Relaxed structures from a DFT study of interstitial H near the interface of ZrO2/SiO2 on Si(001)

They can include metastable forms and reference structures, such as a clean host or a free molecule. Learned potentials proposed many of the starting structures, and made any amorphous part.

A periodic cell (H5O130Si122Zr33, charge -1), relaxed in r2SCAN:
290
Lattice="10.8885 0 0 0 10.8885 0 1.0815 -0.3679 38.1182" pbc="T T T"
O 2.831 2.752 0.205
O 8.296 8.088 0.237
Si 4.05 3.837 0.278
Si 9.436 9.246 0.284
Si 1.578 1.739 0.409
Si 2.016 7.043 0.407
Si 4.108 9.396 0.426
Si 7.492 1.847 0.524
Si 7.184 6.938 0.521
Si 9.195 3.594 0.604
Si 2.824 0.061 1.616
Si 0.236 8.14 1.559
Si 8.453 0.04 1.675
Si 5.68 2.79 1.683
Si 3.049 5.452 1.731
Si 8.312 5.376 1.827
Si 5.623 8.188 1.758
Si 0.092 2.759 1.863
Si 4.269 1.381 2.988
Si 9.781 6.794 3.02
Si 1.527 9.536 3.004
Si 7.031 9.581 3.04
Si 1.562 4.154 3.074
Si 9.758 1.29 3.186
Si 6.921 4.107 3.189
Si 4.335 6.804 3.15
Si 5.624 0.024 4.393
Si 2.925 2.739 4.389
Si 2.903 8.192 4.401
Si 8.398 8.177 4.378
Si 8.341 2.701 4.457
Si 0.216 5.484 4.453
Si 0.241 10.84 4.493
Si 5.643 5.476 4.56
Si 1.596 1.373 5.796
Si 6.974 1.359 5.799
Si 4.247 4.082 5.82
Si 9.73 4.088 5.789
Si 1.563 6.844 5.8
Si 7.056 6.847 5.823
Si 4.28 9.543 5.778
Si 9.73 9.501 5.81
Si 8.357 -0.004 7.134
Si 2.942 0.019 7.172
Si 0.209 2.727 7.151
Si 5.631 2.729 7.157
Si 2.906 5.472 7.155
Si 8.39 5.452 7.178
Si 5.656 8.194 7.16
Si 11.087 8.159 7.181
Si 4.306 1.379 8.543
Si 9.711 1.361 8.498
Si 1.556 4.115 8.514
Si 6.995 4.084 8.517
Si 4.29 6.809 8.515
Si 1.565 9.529 8.518
Si 7.022 9.548 8.529
Si 9.739 6.808 8.559
Si 5.687 0.026 9.893
Si 11.051 -0.021 9.854
Si 8.343 2.709 9.876
Si 2.949 2.784 9.862
Si 5.644 5.445 9.886
Si 11.092 5.442 9.91
Si 2.945 8.18 9.881
Si 8.362 8.176 9.904
Si 1.555 1.381 11.103
Si 9.679 4.084 11.226
Si 1.58 6.82 11.246
Si 4.348 9.536 11.225
Si 7.021 1.361 11.314
Si 4.313 4.104 11.3
Si 6.985 6.813 11.253
Si 9.701 9.536 11.294
Si 2.961 0.086 12.432
Si 11.056 2.656 12.468
Si 2.96 5.513 12.636
Si 8.333 5.458 12.611
Si 11.104 8.173 12.609
Si 8.324 -0.038 12.726
Si 5.673 2.729 12.691
Si 5.675 8.18 12.662
Si 1.526 4.04 13.749
Si 1.664 9.607 13.778
Si 4.273 1.311 13.965
Si 9.778 1.325 13.965
Si 9.728 6.814 13.967
Si 7.008 4.118 14.072
Si 4.25 6.916 14.081
Si 6.997 9.481 14.188
Si 2.62 2.516 15.107
Si 10.934 5.183 15.111
Si 0.553 0.183 15.199
Si 8.723 2.965 15.236
Si 3.274 8.771 15.253
Si 5.089 10.399 15.274
Si 5.844 5.765 15.354
Si 8.237 7.847 15.497
O 1.562 1.389 15.648
O 9.841 4.084 15.717
O 7.055 6.766 15.805
H 0.836 5.813 16.191
O 3.055 3.324 16.448
O 8.179 2.192 16.57
O 11.194 10.245 16.599
H 5.362 -0.057 16.676
O 2.484 8.646 16.718
O 5.103 5.416 16.764
O 8.908 8.108 16.982
Si 1.282 9.361 17.57
O 6.48 3.571 17.931
Si 2.585 3.385 17.997
O 10.022 5.926 18.02
Si 7.862 2.735 18.065
O 1.065 3.993 18.104
Si 5.31 4.661 18.172
Si 9.779 7.517 18.231
O 11.223 8.247 18.259
O 9.229 3.489 18.546
O 2.653 1.904 18.614
O 3.824 4.209 18.677
Si 10.503 4.515 18.684
O 1.97 10.263 18.721
O 7.45 1.534 19.037
O 5.933 5.592 19.339
Si 2.061 0.755 19.57
O 8.998 7.765 19.656
O 11.448 1.248 19.956
O 6.633 10.118 20.043
Si 7.523 0.575 20.325
O 10.745 4.774 20.25
O 9.114 0.262 20.505
O 2.946 0.571 20.904
Si 6.391 5.221 20.854
Si 10.381 1.03 21.129
O 7.842 4.57 21.103
Si 9.208 8.027 21.253
Zr 5.968 8.837 21.389
O 5.309 4.172 21.492
O 6.379 6.689 21.557
O 10.41 8.969 21.581
O 7.068 1.238 21.716
O 3.269 5.761 21.735
O 10.032 2.427 21.934
Zr 9.738 4.481 21.876
O 4.113 8.242 21.914
O 9.339 6.623 22.11
O 7.876 8.625 22.077
O 2.887 3.142 22.207
Si 3.917 4.371 22.258
O 1.532 7.654 22.255
O 11.023 0.283 22.42
Si 3.015 7.182 22.454
O 5.314 10.343 22.656
Zr 3.193 1.026 22.83
O 11.322 4.818 23.204
Zr 0.679 9.223 23.199
Zr 7.604 6.668 23.397
O 2.57 9.957 23.366
Zr 6.593 0.872 23.63
O 4.91 1.986 23.697
O 1.628 1.802 23.811
O 3.874 4.603 23.91
O 6.485 5.044 23.901
O 8.878 4.887 23.993
Zr 10.445 1.534 24.07
O 8.427 2.003 24.082
O 3.356 7.215 24.12
O 5.892 7.658 24.092
Zr 1.874 3.824 24.23
Zr 4.426 9.225 24.245
Zr 10.445 6.026 24.83
O 11.477 7.839 24.783
O 10.656 10.601 24.849
O 8.75 7.474 24.863
O 6.261 10.153 24.968
Zr 7.532 3.637 25.124
Zr 5.045 5.956 25.075
O 3.74 0.312 25.18
O 11.01 3.097 25.337
O 1.405 5.472 25.559
O 6.608 1.684 25.651
Zr 4.561 2.213 25.864
O 2.731 3.027 25.989
O 5.611 4.03 26.02
Zr 2.151 7.307 26.147
O 3.741 8.751 26.154
O 6.722 6.284 26.416
O 3.779 6.023 26.627
O 8.612 9.77 26.626
O 9.807 6.009 26.706
Zr 6.81 -0.23 26.875
Zr 8.317 7.597 26.889
Zr 10.529 10.413 26.937
O 1.496 0.787 26.997
O 8.025 3.759 27.019
O 1.307 9.126 27.021
O 9.945 1.469 27.131
Zr 3.049 10.458 27.058
Zr 0.955 2.736 27.259
O 4.748 0.856 27.471
O 6.501 8.823 27.696
Zr 6.52 4.908 28.004
O 9.996 7.965 28.144
O 1.898 6.855 28.198
O 7.303 1.128 28.318
O 10.416 3.939 28.322
O 2.273 3.75 28.45
O 4.931 3.631 28.53
Zr 8.922 2.487 28.553
Zr 3.376 5.457 28.644
O 8.042 6.194 28.663
Zr 9.98 5.88 28.907
O 5.232 6.375 28.982
O 2.829 9.673 29.036
O 10.624 10.351 29.035
Zr 0.857 8.533 29.157
Zr 5.634 1.868 29.37
O 0.874 1.882 29.518
O 7.322 3.48 29.539
Zr 5.795 8.315 29.557
O 5.45 10.503 29.835
O 3.729 1.499 30.009
O 11.077 6.962 30.282
O 9.254 1.874 30.449
Zr 2.34 2.947 30.372
O 2.916 5.097 30.528
O 7.4 8.151 30.561
Zr 3.639 10.371 30.712
Zr 10.871 0.491 30.809
O 9.577 4.679 30.908
O 4.462 8.486 31.091
O 0.932 9.382 31.069
O 5.84 2.528 31.392
Zr 7.934 3.277 31.583
O 1.932 0.895 31.782
O 1.068 3.702 31.838
Si 7.712 8.413 32.131
Si 10.591 4.514 32.152
O 7.085 4.98 32.246
O 3.52 3.368 32.252
O 2.438 7.217 32.45
O 9.179 7.866 32.404
Zr 11.176 7.89 32.358
O 7.456 9.97 32.427
O 9.841 0.098 32.499
Si 4.847 2.574 32.695
Zr 2.549 5.176 32.669
O 7.8 1.735 32.765
O 11.241 5.828 32.821
O 3.146 9.83 32.878
O 4.261 1.069 32.968
O 6.526 7.603 32.983
Si 8.345 0.263 33.146
Si 2.732 0.483 33.167
O 9.789 3.59 33.242
O 4.746 5.948 33.16
Zr 4.086 7.979 33.192
Si 6.39 5.947 33.304
O 5.464 3.23 34.037
O 11.188 8.677 34.172
O 1.94 0.793 34.499
O 2.49 5.241 34.616
O 7.983 0.121 34.709
O 7.171 5.801 34.72
Si 10.11 3.291 34.895
O 3.432 7.643 35.051
O 11.727 3.068 35.186
O 9.438 1.953 35.368
O 9.3 7.298 35.45
O 3.497 2.576 35.505
H 7.467 2.931 35.495
O 9.522 4.678 35.525
Si 2.001 1.993 35.611
Si 5.138 2.671 35.578
Si 10.745 8.058 35.589
Si 7.743 1.468 35.676
Si 8.476 5.915 35.69
Si 2.477 6.459 35.668
O 5.941 1.295 35.769
O 11.851 6.946 35.972
O 5.452 3.74 36.805
O 10.767 9.165 36.804
O 1.866 1.29 37.078
O 2.911 5.874 37.121
O 8.029 0.963 37.22
O 7.854 5.929 37.196
H 5.844 9.59 37.338
H 10.811 3.682 37.423
O 4.091 7.897 38.094

A periodic cell (H5O130Si122Zr33, charge -1), relaxed in r2SCAN:
290
Lattice="10.8885 0 0 0 10.8885 0 1.0815 -0.3679 38.1182" pbc="T T T"
O 2.876 2.732 0.221
Si 4.053 3.863 0.321
O 8.305 8.082 0.342
Si 9.435 9.239 0.283
Si 2.03 7.05 0.386
Si 1.626 1.716 0.456
Si 7.177 6.931 0.533
Si 4.136 9.383 0.466
Si 7.535 1.788 0.591
Si 9.207 3.566 0.631
Si 0.254 8.139 1.549
Si 2.853 0.042 1.659
Si 8.493 0.008 1.746
Si 5.697 2.775 1.677
Si 8.322 5.365 1.83
Si 3.041 5.465 1.75
Si 5.642 8.176 1.799
Si 0.117 2.743 1.884
Si 4.296 1.376 3.01
Si 9.802 6.783 3.017
Si 1.539 9.515 3.023
Si 1.573 4.15 3.095
Si 7.043 9.565 3.084
Si 9.794 1.28 3.227
Si 6.948 4.085 3.194
Si 4.343 6.797 3.176
Si 5.644 0.021 4.423
Si 2.944 2.734 4.405
Si 2.914 8.181 4.428
Si 8.42 8.155 4.394
Si 8.362 2.69 4.48
Si 0.226 5.481 4.468
Si 0.269 10.822 4.523
Si 5.658 5.453 4.564
Si 1.619 1.364 5.816
Si 6.993 1.352 5.825
Si 4.263 4.072 5.838
Si 9.745 4.083 5.807
Si 1.574 6.834 5.822
Si 7.07 6.828 5.832
Si 4.293 9.536 5.798
Si 9.746 9.486 5.829
Si 2.96 0.012 7.195
Si 8.374 -0.016 7.152
Si 0.226 2.719 7.164
Si 5.646 2.721 7.177
Si 8.402 5.441 7.196
Si 2.921 5.463 7.172
Si 0.212 8.149 7.202
Si 5.672 8.182 7.169
Si 9.727 1.353 8.512
Si 1.571 4.106 8.529
Si 7.008 4.076 8.536
Si 4.304 6.802 8.529
Si 1.577 9.522 8.536
Si 7.036 9.537 8.542
Si 4.322 1.372 8.563
Si 9.75 6.799 8.577
Si 5.702 0.017 9.907
Si 11.065 -0.028 9.87
Si 8.356 2.7 9.89
Si 2.962 2.777 9.878
Si 5.657 5.439 9.902
Si 11.105 5.434 9.924
Si 2.959 8.173 9.894
Si 8.374 8.168 9.92
Si 1.568 1.374 11.118
Si 9.689 4.077 11.239
Si 4.359 9.53 11.238
Si 7.033 1.353 11.328
Si 4.324 4.098 11.315
Si 1.591 6.814 11.258
Si 6.995 6.808 11.267
Si 9.712 9.531 11.308
Si 2.973 0.08 12.447
Si 11.066 2.65 12.48
Si 2.97 5.508 12.648
Si 8.344 5.453 12.622
Si 11.116 8.167 12.621
Si 8.335 -0.044 12.74
Si 5.684 2.723 12.703
Si 5.684 8.177 12.673
Si 1.535 4.036 13.758
Si 1.673 9.603 13.791
Si 4.284 1.307 13.979
Si 9.787 1.321 13.976
Si 9.738 6.81 13.977
Si 7.016 4.116 14.081
Si 4.257 6.915 14.091
Si 7.004 9.477 14.198
Si 2.628 2.512 15.116
Si 10.944 5.18 15.121
Si 0.561 0.18 15.21
Si 8.732 2.964 15.242
Si 3.281 8.768 15.268
Si 5.098 10.394 15.289
Si 5.85 5.764 15.361
Si 8.243 7.844 15.502
O 1.572 1.385 15.659
O 9.851 4.08 15.727
O 7.064 6.761 15.816
H 0.848 5.81 16.2
O 3.058 3.327 16.455
O 8.182 2.194 16.575
O 11.199 10.242 16.608
H 5.373 -0.063 16.691
O 2.49 8.644 16.733
O 5.098 5.422 16.767
O 8.914 8.111 16.985
Si 1.285 9.359 17.582
O 6.486 3.588 17.929
Si 2.587 3.386 18.004
O 10.024 5.926 18.02
Si 7.862 2.743 18.066
O 1.067 3.992 18.115
Si 5.308 4.669 18.174
Si 9.78 7.516 18.235
O 11.225 8.246 18.27
O 2.659 1.903 18.616
O 9.231 3.49 18.553
O 3.826 4.21 18.683
Si 10.504 4.517 18.69
O 1.97 10.263 18.733
O 7.437 1.543 19.033
O 5.925 5.603 19.343
Si 2.061 0.759 19.576
O 8.99 7.762 19.655
O 11.449 1.261 19.953
O 6.633 10.124 20.03
Si 7.521 0.581 20.316
O 10.739 4.784 20.256
O 9.113 0.273 20.489
O 2.941 0.579 20.912
Si 6.378 5.229 20.858
Si 10.377 1.041 21.121
O 7.83 4.58 21.106
Si 9.196 8.032 21.25
Zr 5.962 8.849 21.376
O 5.297 4.179 21.495
O 6.363 6.697 21.562
O 10.395 8.979 21.571
O 7.071 1.243 21.708
O 3.262 5.77 21.735
O 10.02 2.435 21.929
Zr 9.725 4.491 21.876
O 4.109 8.253 21.929
O 9.326 6.633 22.113
O 7.863 8.633 22.07
O 2.868 3.156 22.209
O 1.524 7.668 22.237
Si 3.905 4.379 22.262
O 11.014 0.294 22.413
Si 3.003 7.191 22.451
O 5.314 10.352 22.639
Zr 3.173 1.041 22.839
O 11.304 4.836 23.204
Zr 0.664 9.23 23.188
Zr 7.589 6.675 23.398
O 2.551 9.964 23.36
Zr 6.581 0.891 23.618
O 4.902 2.007 23.677
O 1.605 1.82 23.811
O 3.861 4.61 23.915
O 6.471 5.049 23.908
O 8.862 4.899 23.994
Zr 10.425 1.547 24.061
O 8.41 2.027 24.079
O 3.339 7.219 24.116
O 5.881 7.663 24.102
Zr 1.854 3.842 24.23
Zr 4.417 9.231 24.222
Zr 10.423 6.035 24.836
O 11.456 7.843 24.764
O 10.616 10.612 24.837
O 8.729 7.488 24.866
O 6.241 10.175 24.952
O 3.72 0.342 25.14
Zr 7.521 3.652 25.14
Zr 5.032 5.966 25.08
O 10.983 3.116 25.334
O 6.591 1.703 25.644
O 1.383 5.486 25.565
Zr 4.542 2.238 25.842
O 2.71 3.042 25.985
O 5.593 4.043 26.034
Zr 2.134 7.331 26.131
O 3.713 8.779 26.127
O 6.712 6.284 26.422
O 3.761 6.046 26.621
O 8.573 9.79 26.634
O 9.773 6.013 26.709
Zr 6.772 -0.202 26.864
Zr 8.288 7.618 26.886
Zr 10.494 10.43 26.926
O 1.454 0.812 26.962
O 8.005 3.765 27.04
O 1.274 9.147 26.984
Zr 3.011 10.49 27.011
O 9.913 1.487 27.14
Zr 0.928 2.76 27.253
O 4.713 0.887 27.449
O 6.422 8.841 27.639
Zr 6.509 4.921 28.025
O 9.979 7.985 28.116
O 1.897 6.896 28.186
O 7.275 1.149 28.32
O 10.394 3.95 28.336
O 2.255 3.781 28.436
Zr 8.902 2.496 28.578
O 4.917 3.66 28.562
Zr 3.364 5.49 28.637
O 8.017 6.223 28.682
Zr 9.953 5.895 28.899
O 5.225 6.391 28.977
O 2.767 9.734 28.977
O 10.609 10.369 29.024
Zr 0.836 8.546 29.136
Zr 5.619 1.889 29.381
O 0.872 1.898 29.51
Zr 5.764 8.36 29.514
O 7.314 3.492 29.572
O 5.402 10.531 29.806
O 3.718 1.538 30.022
O 11.048 6.978 30.256
Zr 2.332 2.989 30.363
O 7.452 8.392 30.403
O 9.238 1.861 30.473
O 2.875 5.13 30.512
Zr 3.576 10.384 30.66
Zr 10.887 0.503 30.782
O 9.552 4.662 30.934
O 4.347 8.488 30.971
O 0.945 9.402 31.052
O 5.86 2.523 31.427
Zr 7.93 3.278 31.632
O 1.949 0.924 31.796
O 1.062 3.713 31.846
Si 7.684 8.476 32.006
O 3.524 3.413 32.225
Si 10.583 4.52 32.166
O 7.083 4.963 32.312
O 9.118 7.872 32.304
O 2.387 7.256 32.426
Zr 11.119 7.913 32.356
O 9.874 0.07 32.478
O 7.433 10.002 32.465
Si 4.842 2.637 32.702
Zr 2.532 5.222 32.654
O 6.406 7.64 32.659
O 11.226 5.854 32.792
O 3.21 9.877 32.832
O 7.829 1.729 32.861
Si 8.399 0.247 33.129
O 4.281 1.149 33.06
O 4.696 5.974 33.078
Zr 4.06 7.993 33.125
Si 2.772 0.512 33.163
Si 6.352 6.043 33.246
O 9.813 3.593 33.282
O 5.448 3.354 34.031
O 11.055 8.62 34.177
O 2 0.733 34.527
O 2.444 5.233 34.611
O 8.241 0.021 34.739
O 7.054 6.261 34.655
Si 10.132 3.433 34.951
O 3.418 7.641 34.986
O 11.673 2.879 35.247
O 9.068 2.344 35.462
O 3.589 2.482 35.545
O 9.882 4.891 35.538
O 9.203 7.217 35.53
Si 2.056 1.919 35.647
Si 5.201 2.834 35.571
H 7.701 4.344 35.557
Si 2.451 6.481 35.644
Si 10.615 7.974 35.607
O 6.332 1.66 35.71
Si 8.329 5.712 35.677
Si 7.922 1.24 35.756
O 11.857 6.999 35.989
O 5.425 3.825 36.847
O 10.681 9.141 36.799
O 1.934 1.228 37.114
O 2.932 5.899 37.091
O 8.185 0.758 37.272
O 7.788 5.953 37.25
H 10.802 3.619 37.432
H 5.881 9.599 37.389
O 4.121 7.9 38.097

A periodic cell (H5O130Si122Zr33, charge -1), relaxed in r2SCAN:
290
Lattice="10.8885 0 0 0 10.8885 0 1.0815 -0.3679 38.1182" pbc="T T T"
O 3.012 8.186 0.003
O 8.32 8.084 0.254
Si 9.467 9.237 0.329
Si 1.583 1.71 0.435
O 2.858 2.695 0.353
Si 2.005 6.967 0.421
Si 4.062 3.78 0.517
Si 7.192 6.937 0.498
Si 4.083 9.335 0.469
Si 7.481 1.77 0.603
Si 9.158 3.536 0.649
Si 0.239 8.083 1.591
Si 2.798 0.003 1.651
Si 8.457 -0.016 1.751
Si 5.686 2.689 1.815
Si 8.275 5.342 1.827
Si 3.001 5.413 1.839
Si 5.62 8.14 1.779
Si 0.071 2.707 1.887
Si 9.758 6.742 3.039
Si 1.517 9.48 3.046
Si 4.245 1.291 3.063
Si 1.516 4.102 3.137
Si 7.014 9.525 3.087
Si 9.756 1.254 3.24
Si 6.933 4.064 3.243
Si 4.324 6.776 3.196
Si 2.902 2.685 4.432
Si 8.385 8.121 4.412
Si 8.348 2.668 4.514
Si 0.176 5.437 4.5
Si 2.9 8.158 4.452
Si 0.235 10.791 4.534
Si 5.608 10.843 4.455
Si 5.629 5.43 4.594
Si 1.583 1.323 5.843
Si 6.963 1.316 5.833
Si 1.547 6.798 5.828
Si 4.268 9.491 5.844
Si 9.716 9.453 5.841
Si 4.23 4.035 5.85
Si 9.718 4.047 5.855
Si 7.042 6.797 5.862
Si 2.932 -0.022 7.221
Si 8.346 -0.047 7.165
Si 5.618 2.686 7.188
Si 11.091 2.682 7.197
Si 2.891 5.427 7.184
Si 8.371 5.41 7.226
Si 5.648 8.141 7.206
Si 11.076 8.116 7.211
Si 9.698 1.316 8.532
Si 4.275 6.76 8.55
Si 4.297 1.342 8.58
Si 6.977 4.04 8.553
Si 1.549 4.073 8.551
Si 9.728 6.769 8.592
Si 1.55 9.485 8.553
Si 7.013 9.507 8.562
Si 11.04 -0.062 9.886
Si 5.679 -0.012 9.922
Si 2.942 2.747 9.897
Si 8.33 2.666 9.905
Si 5.63 5.401 9.921
Si 11.083 5.404 9.94
Si 2.934 8.138 9.909
Si 8.354 8.139 9.935
Si 1.546 1.341 11.128
Si 9.666 4.045 11.249
Si 4.337 9.498 11.248
Si 7.011 1.322 11.344
Si 4.303 4.064 11.335
Si 1.569 6.782 11.274
Si 6.973 6.776 11.277
Si 9.691 9.499 11.326
Si 2.954 0.049 12.456
Si 11.046 2.619 12.487
Si 8.324 5.422 12.63
Si 11.097 8.138 12.635
Si 5.665 2.691 12.72
Si 2.95 5.478 12.661
Si 5.665 8.147 12.681
Si 8.315 -0.073 12.753
Si 1.514 4.005 13.765
Si 1.655 9.573 13.802
Si 4.266 1.274 13.989
Si 9.77 1.291 13.986
Si 9.718 6.779 13.985
Si 6.999 4.086 14.091
Si 4.24 6.885 14.098
Si 6.985 9.448 14.207
Si 2.612 2.484 15.12
Si 10.928 5.152 15.126
Si 0.546 0.153 15.219
Si 8.718 2.938 15.247
Si 3.266 8.736 15.274
Si 5.08 10.363 15.3
Si 5.835 5.737 15.365
Si 8.226 7.816 15.507
O 1.554 1.36 15.67
O 9.836 4.053 15.735
O 7.048 6.733 15.825
H 0.836 5.785 16.201
O 3.051 3.307 16.451
O 8.17 2.166 16.579
O 11.186 10.213 16.616
H 5.354 -0.095 16.701
O 2.476 8.61 16.738
O 5.079 5.395 16.768
O 8.902 8.09 16.985
Si 1.274 9.329 17.586
O 6.479 3.568 17.93
Si 2.58 3.364 18
O 10.007 5.9 18.014
Si 7.853 2.72 18.068
O 1.059 3.969 18.107
Si 5.298 4.646 18.176
Si 9.769 7.491 18.233
O 11.215 8.215 18.273
O 2.653 1.877 18.603
O 9.225 3.463 18.554
O 3.817 4.184 18.686
Si 10.497 4.494 18.683
O 1.963 10.235 18.732
O 7.425 1.52 19.031
O 5.92 5.589 19.334
Si 2.057 0.735 19.564
O 8.981 7.745 19.651
O 11.446 1.24 19.944
O 6.63 10.099 20.031
O 10.743 4.769 20.245
Si 7.518 0.556 20.312
O 9.111 0.256 20.482
Si 6.387 5.216 20.846
O 2.942 0.558 20.897
Si 10.375 1.025 21.113
O 7.838 4.564 21.088
Si 9.201 8.021 21.244
Zr 5.96 8.826 21.381
O 5.307 4.165 21.481
O 6.377 6.685 21.547
O 10.405 8.964 21.559
O 7.07 1.222 21.703
O 3.265 5.755 21.722
O 10.027 2.423 21.918
Zr 9.73 4.477 21.866
O 4.102 8.236 21.89
O 9.334 6.619 22.102
O 7.872 8.621 22.07
O 2.88 3.139 22.189
Si 3.913 4.365 22.242
O 1.521 7.644 22.242
O 11.011 0.278 22.405
Si 3.006 7.177 22.437
O 5.306 10.337 22.641
Zr 3.184 1.02 22.819
O 11.317 4.826 23.186
Zr 0.67 9.217 23.182
O 2.559 9.948 23.348
Zr 7.603 6.671 23.388
Zr 6.591 0.863 23.611
O 4.908 1.984 23.664
O 1.619 1.802 23.792
O 3.87 4.596 23.895
O 6.48 5.045 23.88
O 8.875 4.889 23.981
Zr 10.439 1.531 24.054
O 8.424 2 24.06
O 3.352 7.214 24.104
O 5.885 7.661 24.069
Zr 1.864 3.827 24.206
Zr 4.415 9.225 24.229
Zr 10.443 6.027 24.818
O 8.753 7.482 24.844
O 11.475 7.84 24.771
O 10.655 10.597 24.829
O 6.255 10.149 24.952
O 3.729 0.314 25.146
Zr 7.526 3.636 25.099
Zr 5.04 5.957 25.053
O 11.003 3.109 25.311
O 1.403 5.475 25.544
O 6.601 1.687 25.62
Zr 4.551 2.219 25.81
O 2.724 3.03 25.964
O 5.607 4.032 25.997
Zr 2.148 7.313 26.134
O 3.737 8.761 26.142
O 6.722 6.296 26.388
O 3.781 6.033 26.61
O 8.61 9.782 26.597
O 9.804 6.02 26.695
Zr 6.805 -0.229 26.852
Zr 8.318 7.613 26.869
Zr 10.527 10.42 26.915
O 1.493 0.798 26.974
O 8.027 3.776 26.988
O 1.307 9.137 27.004
Zr 3.041 10.466 27.047
O 9.943 1.48 27.096
Zr 0.951 2.751 27.23
O 4.746 0.869 27.425
O 6.514 8.826 27.686
Zr 6.524 4.932 27.979
O 9.998 7.982 28.118
O 1.901 6.87 28.183
O 7.306 1.144 28.273
O 10.412 3.956 28.3
O 2.265 3.771 28.42
Zr 8.927 2.502 28.524
O 4.922 3.676 28.507
Zr 3.386 5.472 28.627
O 8.033 6.232 28.65
Zr 9.973 5.896 28.889
O 5.237 6.401 28.974
O 2.814 9.702 29.03
O 10.619 10.363 29.009
Zr 0.853 8.542 29.142
Zr 5.62 1.883 29.282
O 0.848 1.899 29.484
O 7.335 3.513 29.486
Zr 5.825 8.332 29.556
O 5.453 10.51 29.781
O 3.709 1.51 29.935
Zr 2.326 2.957 30.334
O 11.06 6.977 30.264
O 9.231 1.874 30.424
O 2.9 5.112 30.505
O 7.431 8.241 30.581
Zr 3.664 10.399 30.697
Zr 10.866 0.506 30.771
O 9.572 4.669 30.901
O 4.483 8.522 31.087
O 0.901 9.391 31.052
O 5.865 2.476 31.268
Zr 7.904 3.289 31.541
O 1.909 0.899 31.751
O 1.068 3.71 31.828
Si 10.598 4.535 32.138
O 3.514 3.328 32.172
O 7.08 5.017 32.163
Si 7.72 8.447 32.163
O 2.446 7.218 32.425
O 9.187 7.899 32.439
Zr 11.187 7.92 32.367
O 9.866 0.12 32.492
O 7.454 9.992 32.534
Si 4.859 2.521 32.564
Zr 2.581 5.172 32.64
O 4.284 0.993 32.771
O 7.831 1.764 32.768
O 11.249 5.859 32.778
O 3.089 9.822 32.892
O 6.514 7.622 32.969
Si 8.387 0.305 33.14
Si 2.74 0.499 33.12
O 4.749 5.958 33.101
Zr 4.078 7.988 33.178
O 9.817 3.648 33.279
Si 6.401 5.953 33.263
O 5.547 3.174 33.806
O 11.241 8.768 34.17
O 2.09 0.951 34.481
O 2.41 5.257 34.587
O 7.317 5.843 34.614
O 8.183 0.194 34.754
Si 10.118 3.507 34.928
O 3.458 7.613 35.045
O 11.657 3.02 35.258
H 5.113 4.785 35.266
O 9.018 2.512 35.502
Si 5.229 3.334 35.535
O 9.735 4.973 35.494
O 9.299 7.513 35.454
Si 2.135 2.128 35.625
O 3.608 2.771 35.556
Si 8.552 6.086 35.646
Si 10.792 8.176 35.598
O 6.348 2.023 35.719
Si 2.466 6.459 35.663
Si 7.831 1.427 35.765
O 11.867 7.03 35.971
O 10.82 9.233 36.863
O 1.966 1.353 37.056
O 2.864 5.839 37.117
O 7.89 6.011 37.131
O 5.566 3.817 37.162
O 8.115 0.842 37.255
H 10.744 3.587 37.445
H 5.81 9.54 37.376
